DFT results

With r2SCAN, we obtain for Ni on Te's site in alpha-TeO2 (P41212) (remark: this charge state isn't settled) a shortest Ni–O bond length, q = +3 of 1.87 angstrom, an off-centre displacement of the Ni atom at charge +3 of 1.13 angstrom, a shortest Ni–O bond length, q = -1 of 1.83 angstrom, an off-centre displacement of the Ni atom at charge -1 of 0.46 angstrom, a shortest Ni–O bond length, q = -2 of 1.91 angstrom and an off-centre displacement of the Ni atom at charge -2 of 0.31 angstrom.
Calculations on Ni on Y's site in cubic Y2O3 (Ia-3) (on the 8a site with 6 O neighbours at a mean 2.28 Å) with r2SCAN (remark: this charge state isn't settled) yield a shortest Ni–O bond length, q = -3 of 1.86 angstrom and an off-centre displacement of the Ni atom at charge -3 of 1.40 angstrom.
With HSE06, we obtain for Ni at an interstitial site in tetragonal perovskite barium titanium oxide (remark: the perfect host is probably unstable at 0 K) a shortest Ni–O bond length, q = +3 of 1.77 angstrom, a shortest Ni–O bond length, q = +2 of 1.86 angstrom and a shortest Ni–O bond length, q = +1 of 2.01 angstrom.
With HSE06, we obtain for a Ni dopant on a Pb site in ordered PbZr0.5Ti0.5O3 (R3m) (lattice site of multiplicity 3 and Wyckoff letter a, bonded to 9 O, bond lengths averaging 2.77 Å) (remark: this charge state isn't settled) a shortest Ni–O bond length, q = +1 of 1.79 angstrom, an off-centre displacement of the Ni atom at charge +1 of 1.49 angstrom, a shortest Ni–O bond length, q = 0 of 1.88 angstrom, an off-centre displacement of the Ni atom at charge 0 of 1.56 angstrom, a shortest Ni–O bond length, q = -1 of 2.05 angstrom and an off-centre displacement of the Ni atom at charge -1 of 1.54 angstrom.
With HSE06, we obtain for Ni on Cu's site in Cu2O (Pn-3m) a shortest Ni–O bond length, q = +1 of 1.82 angstrom, an off-centre displacement of the Ni atom at charge +1 of 0.00 angstrom, a shortest Ni–O bond length, q = 0 of 1.87 angstrom, an off-centre displacement of the Ni atom at charge 0 of 0.00 angstrom, a shortest Ni–O bond length, q = -1 of 1.83 angstrom and an off-centre displacement of the Ni atom at charge -1 of 0.00 angstrom.
Calculations on a Ni dopant on a Zr site in monoclinic zirconium oxide (P21/c) with HSE06 yield a shortest Ni–O bond length, q = +2 of 1.85 angstrom, an off-centre displacement of the Ni atom at charge +2 of 0.44 angstrom, a shortest Ni–O bond length, q = +1 of 1.86 angstrom, an off-centre displacement of the Ni atom at charge +1 of 0.42 angstrom, a shortest Ni–O bond length, q = -1 of 1.86 angstrom and an off-centre displacement of the Ni atom at charge -1 of 0.34 angstrom.
With HSE06, we obtain for a Ni dopant on a Hf site in monoclinic hafnium dioxide a shortest Ni–O bond length, q = +2 of 1.84 angstrom, an off-centre displacement of the Ni atom at charge +2 of 0.42 angstrom, a shortest Ni–O bond length, q = +1 of 1.85 angstrom, an off-centre displacement of the Ni atom at charge +1 of 0.42 angstrom, a shortest Ni–O bond length, q = -1 of 1.86 angstrom and an off-centre displacement of the Ni atom at charge -1 of 0.32 angstrom.
Calculations on a Ni dopant on a Sr site in cubic perovskite strontium titanium oxide with DD-RSH-CAM yield a shortest Ni–O bond length, q = +2 of 2.04 angstrom, an off-centre displacement of the Ni atom at charge +2 of 0.95 angstrom, a shortest Ni–O bond length, q = +1 of 2.00 angstrom, an off-centre displacement of the Ni atom at charge +1 of 1.01 angstrom, a shortest Ni–O bond length, q = 0 of 1.97 angstrom and an off-centre displacement of the Ni atom at charge 0 of 1.16 angstrom.
With r2SCAN, we obtain for Ni at an interstitial site in wurtzite zinc monoxide a shortest Ni–O bond length, q = +2 of 2.04 angstrom, a shortest Ni–O bond length, q = +1 of 1.78 angstrom and a shortest Ni–O bond length, q = 0 of 1.83 angstrom.
Calculations on a Ni dopant on a Sn site in cassiterite (tin(IV) oxide) with DD-RSH-CAM yield a shortest Ni–O bond length, q = +2 of 1.80 angstrom, an off-centre displacement of the Ni atom at charge +2 of 0.42 angstrom, a shortest Ni–O bond length, q = +1 of 1.98 angstrom, an off-centre displacement of the Ni atom at charge +1 of 0.00 angstrom, a shortest Ni–O bond length, q = -1 of 2.02 angstrom and an off-centre displacement of the Ni atom at charge -1 of 0.00 angstrom.
With r2SCAN, we obtain for Ni at an interstitial site in alpha-gallia (remark: this charge state isn't settled) a shortest Ni–O bond length, q = +4 of 1.87 angstrom, a shortest Ni–O bond length, q = +3 of 1.88 angstrom, a shortest Ni–O bond length, q = +2 of 2.02 angstrom and a shortest Ni–O bond length, q = +1 of 2.02 angstrom.